Calculated properties

r2SCAN run on NiAlGe2 [R-3m, no. 166] finished: net spin moment = 0.00 Bohr magnetons per atom